Task: estimate the r2SCAN+rVV10 result for the (10-14) O3-sodium chromite surface.
Answer: χ (semilocal DFT) 0.89 eV and ionization potential (semilocal DFT) 3.81 eV

Q: What does HSE06+D3 give for Bi2Sn2Te5 (space group P-3m1)?
A: The calculated band gap is 0.48 eV.